Calculated properties

Within DFT-HSE06, a (100) slab of ordered Mg0.2Cd0.8S in #119 (8.2 Å film) is found to have a surface energy of 0.44 J/m².
A (100) slab of TaCo2Al5 in #139 (3.9 Å film) was studied in DFT-r2SCAN, where its magnetic moment equals 0.27 μB per atom.
A Pd_{Sn} center in cubic niobium-tin (1 in 8) was studied in SCAN+rVV10, where its density of states within about 0.4 eV of the Fermi level equals 1.052 states/eV per atom.
Within rev-vdW-DF2, a (001) slab of Ba2Pb in #62 (10.6 Å film) (remark: doubtful: it includes the strain energy of another functional's geometry) is found to have a surface energy of 0.63 J/m².
A neutral Co_{Fe} center (next to 8 Co) in Fe3Co2 in #139 (25-atom cell) was studied in PBEsol+DMFT, where its largest lasting moment of a d shell in the paramagnet equals 2.379 μB and its largest instantaneous moment of a d shell equals 2.661 μB.
Within DFT-PBEsol, WCo2Al in #123 is found to have a formation energy of -0.32 eV per atom.
Within SevenNet-0 (machine-learned potential), LaAuZn2Si in Imm2 is found to have a shear modulus (Hill average) of 19.06 GPa, a Young's modulus (Hill average) of 53.28 GPa, a Poisson's ratio (Hill average) of 0.398, a longitudinal speed of sound in a polycrystal of 3.668 km/s, a transverse speed of sound in a polycrystal of 1.510 km/s and an elastic Debye temperature of 188.5 K.
Within r2SCAN+D4, a (010) slab of barium orthosilicate in #11 (14.2 Å film) is found to have an ionization energy of 5.42 eV.
Within OFR2, Y3CBi in #127 is found to have a density of states within about 0.2 eV of the Fermi level of 0.657 states/eV per atom.
Within DFT-HSE06, a neutral H_{i} center in ordered Ba0.5Sr0.5Zn in #123 (32-atom cell) is found to have a density of states within about 0.4 eV of the Fermi level of 0.631 states/eV per atom.
Within DFT-PBEsol, a (11-20) slab of In3Cu2Co2Sb3 in #156 (8.3 Å film) is found to have a density of states within about 0.2 eV of the Fermi level of 0.595 states/eV per atom.
Within DFT-HSE06, InAl2P2Sb in #8 is found to have a computed widest gap near the Fermi level of 1.694 eV and a computed gap between filled and empty levels of 1.694 eV.
TiCoPtGa in #119 was studied in PET-OMat-S (machine-learned potential), where its lowest optical phonon at the zone centre (negative if imaginary) equals 123.8 cm⁻¹.
A (100) slab of ErRu2Si2 in #139 (4.1 Å film) was studied in DFT-PBEsol, where its density of states within about 0.2 eV of the Fermi level equals 1.889 states/eV per atom, its spin polarisation near the Fermi level equals -57.86 % and its largest spin moment on one atom equals 2.485 μB.
Within DFT-r2SCAN, MgZr3 in Fmmm is found to have a lattice constant a of 6.272 Å, a lattice constant b of 6.277 Å, a lattice constant c of 9.143 Å, a density of 5.499 g/cm³, a mean distance to the nearest neighbour of 3.136 Å and a mean distance from Mg to its 12 nearest neighbours of 3.169 Å.
Within DFT-HSE06, V3Nb2Cr2 in #12 is found to have a volume of 13.9 Å³ per atom.
A (001) slab of Mg6Ga5Al in #71 (12.8 Å film) was studied in DFT-r2SCAN, where its mean distance to the nearest neighbour equals 2.867 Å, its distance between the film's outermost nuclei equals 11.08 Å and its shortest distance between two atoms equals 2.838 Å.
A Sc_{Ta} center in TaW in #129 (1 in 16) was studied in r2SCAN+SOC, where its density of states within about 0.4 eV of the Fermi level equals 0.761 states/eV per atom.
The (10-10) surface of CaBi in P63/mmc (4.2 Å film) was studied in DFT-r2SCAN, where its surface energy equals 0.54 J/m².
Rh2Pt4In3Sn5 in #6 was studied in PET-OMat-S (machine-learned potential), where its bulk modulus equals 103 GPa.
Cu substituting for Li (13-fold site) in Li2Sb in P31c (1 in 36) was studied in DFT-PBEsol (remark: doubtful), where its substitution energy equals 1.29 eV.
The (10-10) surface of ReB2-type RuB2 in P63/mmc (7.5 Å film) was studied in DFT-r2SCAN, where its work function equals 4.95 eV.
Within DFT-PBEsol, a B_{N} center (site 2 of 2) in hexagonal ditantalum nitride in #162 (1 in 9) is found to have a substitution energy of 1.54 eV.
A neutral Nb vacancy (4-fold site) in Nb5Si2P in Fmmm (32-atom cell) was studied in DFT-r2SCAN, where its density of states within about 0.4 eV of the Fermi level equals 0.432 states/eV per atom.
Within MVS, a nanosheet of ordered W0.5Mo0.5Se0.5Te1.5 in #31 (2 layers) (remark: doubtful) is found to have an ionization energy of 5.39 eV.
γ′-TiCo3 was studied in PBEsol+DMFT, where its largest lasting moment of a d shell in the paramagnet equals 0.380 μB and its largest instantaneous moment of a d shell equals 1.616 μB.
Within DFT-PBEsol, a neutral Va_{Sc} center in Sc2HfNiCu2Al3 in #8 (27-atom cell, from the pure elements) is found to have a formation energy of 3.22 eV.
Within DFT-PBEsol, an Ir_{Rh} center (site 2 of 2) in SrRh2P2 in #154 (1 in 12) is found to have a substitution energy of 0.19 eV.
Within rev-vdW-DF2, Zr4SO3H4Br4 in #160 is found to have a hole mass (harmonic mean over directions) of 2.016 m_e and an energy of mixing from ZrSHBr and ZrOHBr in the R3m structure of 11.84 meV/atom.
Within DFT-HSE06, a (010) slab of In3GaNAs3 in #8 (4.0 Å film) (remark: doubtful: it includes the strain energy of another functional's geometry) is found to have a surface energy of 0.33 J/m².
The (110) surface of Ba5Ga2Bi5 in C2/m (9.0 Å film) was studied in DFT-r2SCAN, where its mean distance to the nearest neighbour equals 3.072 Å, its distance between the film's outermost nuclei equals 8.196 Å and its shortest distance between two atoms equals 2.667 Å.
A neutral Cu vacancy (site 2 of 4) in Au3Cu4InSn8 in P3m1 (48-atom cell) was studied in r2SCAN+D3(BJ)-ATM, where its density of states within about 0.4 eV of the Fermi level equals 0.397 states/eV per atom.